Crystal; Symmetry; System; Theory; Remark; Result
trigonal BeZnSeTe; P3m1; -; r2SCAN meta-GGA; -; "directionally averaged hole effective mass (harmonic mean) 0.355 m₀; Voigt–Reuss–Hill shear modulus 35.37 GPa; E_Hill 89.08 GPa; elastic modulus C11 111.1 GPa; elastic modulus C12 39.89 GPa"
orthorhombic Hg3Mg2Te5; Imm2; under +2.25% shear between [100] and [010]; GGA-PBEsol; -; "directionally averaged hole effective mass (harmonic mean) 0.096 m₀; strain energy Es 0.413 meV per atom; shear stress τ 0.172 GPa"
trigonal TiSiC2; P3m1; -; GGA-PBEsol; doubtful; directionally averaged hole effective mass (harmonic mean) 2.953 m₀
cubic strontium pyrotantalate; Fd-3m; -; GGA-PBE; -; "directionally averaged hole effective mass (harmonic mean) 1.373 m₀; Voigt–Reuss–Hill shear modulus 96.50 GPa; E_Hill 239.3 GPa; elastic modulus C11 258.4 GPa; elastic modulus C12 100.6 GPa"
Cd6HgTe7; R3m; -; DFT-LDA; -; directionally averaged hole effective mass (harmonic mean) 0.113 m₀
MgSbF5; P21/c; -; GGA-PBE; doubtful; directionally averaged hole effective mass (harmonic mean) 3.158 m₀
cubic calcium titanium oxide; -; at a pressure of 1.5 GPa; GLLB-SC; doubtful; directionally averaged hole effective mass (harmonic mean) 1.501 m₀
monoclinic Ge2CO6; C2; -; r2SCAN meta-GGA; -; directionally averaged hole effective mass (harmonic mean) 3.617 m₀
WMoO4; Cm; -; r2SCAN meta-GGA; -; directionally averaged hole effective mass (harmonic mean) 0.488 m₀
Cd2InAl3O8; Cm; +4.5% biaxial strain in the (001) plane, other dimensions held; GGA-PBEsol; doubtful; directionally averaged hole effective mass (harmonic mean) 2.439 m₀
monoclinic As2SiTeO8; Pm; -; rev-vdW-DF2; -; directionally averaged hole effective mass (harmonic mean) 0.757 m₀
trigonal Al3P2As; P3m1; +0.8% biaxial strain parallel to (0001); SCAN; -; "directionally averaged hole effective mass (harmonic mean) 0.327 m₀; strain energy Es 1.591 meV per atom; ⟨σ∥⟩ (tension positive) 1.518 GPa"